First-principles data

CaPtSn₃ (#107) by DFT (r2SCAN) => C_abs/V of a small sphere in water (400–700 nm) 13 μm²/μm³, C_abs/V of a small sphere in water (700–1350 nm) 4.9 μm²/μm³
LaY₂ScBi₄ (#10) by r2SCAN+rVV10 => C_abs/V of a small sphere in water (400–700 nm) 12 μm²/μm³, C_abs/V of a small sphere in water (700–1350 nm) 4.3 μm²/μm³
NbS (P-6m2) by DFT (r2SCAN) => C_abs/V of a small sphere in water (400–700 nm) 12 μm²/μm³, C_abs/V of a small sphere in water (700–1350 nm) 9.3 μm²/μm³
LaCu2Au10 (Fmmm) by DFT (r2SCAN) => C_abs/V of a small sphere in water (400–700 nm) 23 μm²/μm³, C_abs/V of a small sphere in water (700–1350 nm) 3.6 μm²/μm³